DFT results

orthorhombic Ti₃SnO (130) surface (space group #63)
functional: PET-MAD, on structures that it relaxed and DFT didn't
remark: on (130), with the saddle 0.30 eV below the gas
activation energy for dissociative chemisorption of NH₃(g) (ML potential energies and geometries): 0.00 eV